Simulation summary

* Mg2Au4AgAl intermetallic in R-3m: SG4 electronic DOS in a window of about ±0.2 eV centered on the Fermi energy 0.261 states/eV per atom
* Y3Sc2 intermetallic in R-3m, (11-20) surface plane, 6.8 Å thick: rMS-RPBEl electronic DOS in a window of about ±0.2 eV centered on the Fermi energy 2.150 states/eV per atom
* ScPtPdIn intermetallic in F-43m, (110) surface plane, 6.9 Å thick: BLYP electronic DOS in a window of about ±0.2 eV centered on the Fermi energy 0.611 states/eV per atom
* Hf2MnRh in P4/mmm, (110) surface, 4.5 Å film: r²SCAN electronic DOS in a window of about ±0.2 eV centered on the Fermi energy 0.793 states/eV per atom, spin polarization near E_F -31.65 %, maximum site-projected spin moment 3.217 Bohr magnetons
* CrRh3 intermetallic, (100) thin film, ≈8 Å thick, Cr → Pt substitution at the outermost Cr sites: r²SCAN electronic DOS in a window of about ±0.2 eV centered on the Fermi energy 1.288 states/eV per atom
* LaRh2CoGa4 intermetallic in R-3m, (11-20) surface plane, 10.4 Å thick: r²SCAN electronic DOS in a window of about ±0.2 eV centered on the Fermi energy 0.562 states/eV per atom
* VMo intermetallic in Fd-3m, (111) surface plane, 10.5 Å thick: mBEEF electronic DOS in a window of about ±0.2 eV centered on the Fermi energy 0.969 states/eV per atom
* MnPdNiGa in I-4m2, (100) surface, 5.7 Å film: r²SCAN+rVV10 electronic DOS in a window of about ±0.2 eV centered on the Fermi energy 0.555 states/eV per atom, spin polarization near E_F -19.82 %, maximum site-projected spin moment 4.348 Bohr magnetons